Calculations on Cu1 Ir2 Sc3 (P4/mmm) with LAK (remark: doubtful) yield a density of states within about 0.2 eV of the Fermi energy of 0.409 states/eV per atom. With TPSS, we obtain for Ru1 Zr2 (P-3m1) a density of states within about 0.2 eV of the Fermi energy of 1.190 states/eV per atom.